Simulation summary

| Crystal | Symmetry | System | Theory | Remark | Result |
|---|---|---|---|---|---|
| OsGa₂ | Fddd | Al_Ga, 1 out of 24 | GGA-PBEsol | - | energy of substitution -0.54 eV |
| Ti5Mo | P-1 | (001) surface, 19.8 Å film | GGA-PBEsol | - | work function Φ 4.36 eV |
| Hf₃TiP₄ | P3m1 | (11-20) surface plane, 5.4 Å thick | rev-vdW-DF2 | doubtful: it includes the strain energy of another functional's geometry | γ_surf 2.02 J/m^2 |
| K₂Sc₂As₂O | I4/mmm | Asᵢ⁰, periodic cell with 35 atoms | r²SCAN+rVV10 | - | calculated HOMO-LUMO gap 0.000 eV |
| KTlSe₂ | I4/mcm | - | HSE | - | V/N 30.0 Å^3/atom |
| PdNiAgIn2 | P3m1 | - | HISS | - | calculated E_gap 0.00 eV |
| Rb2PdN2O4Cl2 | Cmce | (100) surface, 7.6 Å film | r²SCAN+SOC | - | conduction band minimum below the vacuum level 2.94 eV |
| TiPd₂Cd | P4/mmm | - | GGA-PBEsol | - | DOS within ~0.4 eV of EF 0.883 states/eV per atom |